Calculated properties

Calculations on the band of the bend of OH bonded to Si (mixed with the motion of the slab's own bonds; one mode per cell) at the reacting site after the step O-H* + (O)2HfCl2* → (O)3HfCl* + HCl (earlier: HfCl4 binds at O-H and loses Cl as HCl, then the grafted group loses Cl as HCl to another O-H) on amorphous SiO2 with 4.1 OH per nm² (1.5 nm² cell) with DFT (PBEsol) (remark: not checked against measurements; one small patch, and a learned potential made the glass; the product may have lower forms; less sure, as it couples to atoms that were held) yield an IR intensity per cell with the field normal to the surface of 32 km/mol.